| compound | symmetry | case | method | remark | result | experimental value |
|---|---|---|---|---|---|---|
| Ca2V2O7 | P-1 | - | PBE+U | - | volume per atom 14 Å^3/atom | - |
| Zr4CoCu | I422 | - | rev-vdW-DF2 | - | DOS near E_F (about ±0.2 eV) 1.160 states/eV per atom | - |
| AlBNAs | No. 160 | - | PET-OMat-S (machine-learned potential) | - | bulk modulus K 142 GPa | - |
| TiHf2S3Se3 | - | 2D slab, +2% biaxial strain in its plane | GGA-PBE | - | energy relative to the unstrained structure 7.762 meV per atom; average in-plane stress σ_2D (+ tensile, − compressive) 1.638 N/m | - |
| Zn3SnO4 | No. 123 | - | GGA-PBE | doubtful: it includes the strain energy of another functional's geometry | formation energy per atom -1.0 eV atom⁻¹ | - |
| SnHfCl6 | No. 149 | at 3 GPa | PBE+D3(BJ) | - | volume per atom 25 Å^3/atom | - |
| Sn4S7Se | Pm | +3% uniaxial strain along [100], other dimensions held | DFT-LDA | - | calculated smallest direct gap 0.778 eV | - |
| t-ZrO2 | - | at 6 GPa | GGA-PBEsol | - | lowest zone-center optical phonon frequency (negative if imaginary) 146.2 cm^-1; ⟨ε_∞⟩ 5.630; n_avg (long-wavelength limit, mean over directions) 2.373; birefringence (n_e − n_o) -0.102 | ZrO2 (baddeleyite, P21/c) at ambient pressure: size of the birefringence = 0.07 (single crystal, at 589 nm); ZrO2 (tetragonal, P42/nmc): refractive index = 2.05 (film, visible region, approximate); ZrO2 (tetragonal, P42/nmc) at ambient pressure: electronic permittivity = 4.9 (orientation average) |
| NbHfN2 | No. 156 | on the lattice of TiNbN2 | GGA-PBE | - | DOS at E_F 0.667 states/eV per atom; average band velocity magnitude at E_F 3.174 10⁵ m/s | - |
| Ba2TiSnO6 | P4/mmm | +4.5% uniaxial strain along [110], other dimensions held | r²SCAN | doubtful | hole effective mass (harmonic mean over directions) 1.288 m₀ | - |
| Al2Sc5N7 | No. 12 | - | WC | - | conduction-band effective mass 0.28 m₀ | - |
| Cu2Na | No. 227 | - | WC | - | DOS near E_F (about ±0.2 eV) 0.277 states/eV per atom | - |
| ZrSiC2 | No. 156 | +3% uniaxial strain along [1-100] | GGA-PBE | - | cell parameter a 3.412 Å; unit cell dimension c 11.05 Å; ρ_calc 4.352 g/cm3; average nearest-neighbor distance ⟨d_NN⟩ 1.991 Å; minimum first-shell distance around Si 1.856 Å; largest Si–ligand distance in the first coordination shell 2.070 Å | - |
| GaB3P4 | No. 8 | - | r²SCAN | - | formation energy per atom -0.3 eV atom⁻¹ | - |
| WSnS4 | No. 10 | at 1 GPa | rev-vdW-DF2 | - | largest S–ligand distance in the first coordination shell 2.649 Å; ΔV/V_0 -2.666 % | - |
| CuO | P42/mmc | at 2 GPa | GGA-PBE | - | DOS near E_F (about ±0.2 eV) 0.566 states/eV per atom; average band velocity magnitude at E_F 2.913 10⁵ m/s | - |
| Zr2CN | No. 123 | P4/mmm order with 22% unlike pairs | DFT-LDA | doubtful: it includes the strain energy of another functional's geometry | formation energy per atom -1.7 eV atom⁻¹ | - |
| WGeSi2O8 | C2/m | -0.5% uniaxial strain along [010] | GGA-PBEsol | - | energy relative to the unstrained structure 0.338 meV per atom; axial stress under uniaxial loading (tensile positive) -2.012 GPa | - |
| TiTaSi2 | No. 65 | +0.8% biaxial strain in the (010) plane | DFT-LDA | - | largest Si–ligand distance in the first coordination shell 2.934 Å; ε_zz (z normal to the (010) plane) -0.668 % | - |
| Mg3H4O5 | No. 164 | +0.8% uniaxial strain along [1-100] | PBE+D3(BJ) | - | cell parameter a 3.107 Å; unit cell dimension c 11.87 Å; ρ_calc 2.640 g/cm3; average nearest-neighbor distance ⟨d_NN⟩ 1.344 Å; minimum first-shell distance around O 0.969 Å; largest O–ligand distance in the first coordination shell 2.175 Å | - |
| NbSiC2 | P3m1 | - | PET-OMat-S (machine-learned potential) | - | c44 21.64 GPa; ν_VRH 0.357 | - |
| alpha-AlLi3H6 | - | +2% uniaxial strain along [0001] | MS2 | - | hole effective mass (harmonic mean over directions) 1.073 m₀ | - |
| α-Ta5Si3 | - | -1% biaxial strain in the (001) plane | SevenNet-l3i5 (machine-learned potential) | - | energy relative to the unstrained structure 2.909 meV per atom; average of the two in-plane principal stresses (tension taken as positive) -2.937 GPa | - |
| VSSe | - | 2D slab, -1% biaxial strain in its plane | GGA-PBE | doubtful | CBM depth below vacuum 5.8 eV | - |